Within r2SCAN+D3(BJ), Au2AsPSe8 (space group P1) is found to have an atomic volume of 29 Å³ per atom.

Within vdW-DF3-opt1, Si3Te4 (space group R-3m) is found to have an atomic volume of 25 Å³ per atom.